DFT results

Task: estimate the MACE-MPA-0 (machine-learned potential) result for hexagonal W5N6 (P63/mcm).
Answer: softest optical mode frequency at q = 0 (negative if unstable) -57.80 1/cm

Q: What does GFN1-xTB (tight binding) give for orthorhombic Ga3AlAs4 (Pmm2) ((100) in-plane biaxial strain of -1%)?
A: The softest optical mode frequency at q = 0 (negative if unstable) is 55.28 1/cm.